{"formula": "Ti8C3N2", "sg": "C2/m", "case": "(110) surface, 10.2 Å film", "xc": "DFT (LDA)", "near-Fermi-level density of states (DOS, window half-width ≈ 0.2 eV) [states/eV per atom]": 0.869}
{"formula": "(110) AuCsSe3U surface", "sg": "Cmcm, orthorhombic", "case": "4.0 Å film", "xc": "DFT-PBEsol", "ionization potential [eV]": 3.6}
{"formula": "NbPd", "sg": "P4/mmm, tetragonal", "xc": "SCAN+rVV10", "volume per atom [Å^3/atom]": 16}
{"formula": "Ag3Pd3InSb", "sg": "Imm2", "xc": "DFT-HSE06", "volume per atom [Å^3/atom]": 18}
{"formula": "Mg4Sr", "sg": "I4/m, tetragonal", "xc": "MACE-MPA-0 (machine-learned potential)", "formation energy [eV/atom]": 0.0}
{"formula": "(010) Al8CuRu3 surface", "sg": "Immm, orthorhombic", "case": "8.3 Å film", "xc": "DFT-PBEsol", "calculated Eg [eV]": 0.0}
{"formula": "Al3Cu2RhSc3", "sg": "P-62m, hexagonal", "xc": "DFT-r2SCAN", "crystal density [g/cm³]": 4.889, "mean NN distance [Å]": 2.634, "unit-cell edge length a [Å]": 6.954, "unit cell dimension c [Å]": 3.615, "mean bond length at the Sc site for 15-fold coordination [Å]": 3.112}
{"formula": "CaPtAuAl2", "sg": "P4/nmm", "case": "(100) surface, 4.3 Å film", "xc": "DFT-r2SCAN", "remark": "doubtful", "near-Fermi-level density of states (DOS, window half-width ≈ 0.2 eV) [states/eV per atom]": 0.471}
{"formula": "Fe3In", "sg": "P6_3/mmc, hexagonal", "xc": "MACE-MPA-0 (machine-learned potential)", "volume per atom [Å^3/atom]": 14}
{"formula": "Nb3Sb2Te5", "sg": "I-43m, cubic", "case": "P substitutional on Te (4-fold site), 1 in 20", "xc": "r²SCAN+D3(BJ)-ATM", "calculated largest spacing between adjacent energy levels near the Fermi level [eV]": 0.939, "calculated electronic gap between occupied and empty levels [eV]": 0.000}
{"formula": "MgBi2O6", "sg": "P42/mnm", "case": "N substituting for O (site 1 of 2), 1 in 24", "xc": "DFT-HSE06", "remark": "doubtful: it includes the strain energy of another functional's geometry", "energy of substitution [eV]": 4.4}
{"formula": "CoSiY", "sg": "P4/nmm, tetragonal", "case": "Hf substitutional on Y, 1 in 8", "xc": "SG4", "energy of substitution [eV]": 0.2}
{"formula": "W2SeTe3", "sg": "Cm", "case": "sheet, 2 layers", "xc": "DFT-HSE06", "remark": "doubtful", "CBM depth below vacuum [eV]": 3.4}
{"formula": "L12 GeNi3", "case": "Be substitutional on Ni, 1 in 24", "xc": "MS1", "near-Fermi-level density of states (DOS, window half-width ≈ 0.4 eV) [states/eV per atom]": 0.533}
{"formula": "PtSeTe", "sg": "P-3m1", "case": "neutral Se-on-Pt antisite (next to 3 Se and 3 Te), 36-atom cell", "xc": "r²SCAN+D3(BJ)", "mean radial displacement of the defect's first coordination shell (positive outward) [Å]": 0.166, "maximum host-atom displacement [Å]": 0.218}
{"formula": "Mg2STe", "sg": "I-42d", "xc": "DFT-PBEsol", "calculated Eg [eV]": 2.4}
{"formula": "(0001) Cu3Zr surface", "sg": "P6_3/mmc, hexagonal", "case": "10.4 Å film", "xc": "r²SCAN+SOC", "calculated Eg [eV]": 0.0}
{"formula": "Hf4CN", "sg": "Cmmm", "case": "(010) surface, 3.8 Å film", "xc": "DFT-r2SCAN", "surface energy per unit area [J/m^2]": 2.3}
{"formula": "GaO2SSb", "sg": "P4mm, tetragonal", "xc": "DFT-PBEsol", "calculated Eg [eV]": 0.7}
{"formula": "Ca4Ga2N", "sg": "I4_1/amd, tetragonal", "xc": "DFT-r2SCAN", "lowest zone-center optical phonon frequency (negative if imaginary) [cm-1]": 51.07}
{"formula": "PbTaNbV2O11", "sg": "R3m", "xc": "DFT-HSE06", "remark": "doubtful: the cell and its end members may not have kept one structure", "ΔE_mix vs. R-3m PbTa2V2O11 and R-3m PbNb2V2O11 [meV atom⁻¹]": -3.731}
{"formula": "AlNaS3SeZn2", "sg": "Cm, monoclinic", "xc": "SCAN+rVV10", "remark": "doubtful", "orientationally averaged effective hole mass (harmonic average) [m₀]": 1.012}
{"formula": "(101) In3O2Y6 surface", "sg": "I4/mmm, tetragonal", "case": "13.7 Å film", "xc": "DFT-HSE06", "near-Fermi-level density of states (DOS, window half-width ≈ 0.2 eV) [states/eV per atom]": 0.436}
{"formula": "MoNbTiZn", "sg": "P4mm, tetragonal", "xc": "DFT-PBEsol", "formation energy [eV/atom]": -0.2}